First-principles data

SrGa₂PtO₆ (space group R3̄); MACE-MPA-0 (machine-learned potential); single-crystal elastic constant C44: 25.11 GPa; isotropic Poisson ratio (VRH): 0.304; polycrystalline P-wave velocity: 5.119 km s⁻¹; polycrystalline transverse sound velocity: 2.714 km s⁻¹; ΘD (elastic): 375.0 K
Mo₆Co₇ (space group R3̄m), at 4.5 GPa; PBEsol; net magnetization: 0.13 Bohr magnetons per atom
Sb₂SSe₂ (space group Cc); PBEsol; formation energy: -0.11 eV/atom
Re₃S₂Se₂Te₂ (space group P3m1); optB88-vdW; near-Fermi-level density of states (DOS, window half-width ≈ 0.2 eV): 0.834 states/eV per atom
Mg₂InO₄ (space group I4/mmm); r2SCAN; calculated density: 4.157 g/cm3; avg. NN distance rNN: 1.939 Å; lattice parameter along the a axis: 4.086 Å; unit-cell parameter c: 10.88 Å; ⟨d⟩ from the In site to its 6 NNs: 2.072 Å
Ni12AlAgCu2 (space group P-1), +1.5% biaxial strain in the (010) plane; MACE-MPA-0 (machine-learned potential); average volume per atom: 11.7 Å^3/atom
VMnIrRh (space group Pmmm); LDA; K0: 290 GPa
SbTeSe₄ (space group C2/m); rev-vdW-DF2; near-Fermi-level density of states (DOS, window half-width ≈ 0.4 eV): 0.343 states/eV per atom; ΔE relative to the P2/m configuration: 0.760 meV/atom
Sn₃Pt₂S₁₀ (space group P3̄m1); r2SCAN+D3(BJ); average volume per atom: 21.1 Å^3/atom
Ta₄Re₃ (space group I4/mmm); r2SCAN; formation energy: -0.48 eV/atom
C₁₀H₁₀Br₆IN₂P (space group C2/m), at 2 GPa; PET-MAD-S 1.6+D3(BJ) (machine-learned potential); average volume per atom: 14.2 Å^3/atom
H₄SnNCl₃ (space group R3); r2SCAN (remark: doubtful: it includes the strain energy of another functional's geometry); formation energy: -0.81 eV/atom